r2SCAN on HSE06 geometries run on zinc-blende GaAs [F4̄3m, #216], C at an interstitial site, charge 0, spin 1, about Cs symmetry, nucleus: As with 1 C at 1.84 Å and 2 Ga at 2.41 Å, 1.84 Å from the atom with the most spin (remark: the isotropic part lacks core polarization; in a test radical the isotropic part was over 25% off the all-electron value) finished: ⁷⁵As isotropic hyperfine coupling constant a_iso = 33.4 MHz, axial hyperfine interaction parameter b for ⁷⁵As (where A∥ = a + 2b) = 107 MHz